crystal, symmetry, functional, remark, ω_max(Γ) [cm^-1]
Pd4Ag5, "Immm, #71", EAM (force field), without LO-TO splitting, 176
strontium orthoplumbate, "I4/mmm, #139", BEEF-vdW, without LO-TO splitting, 582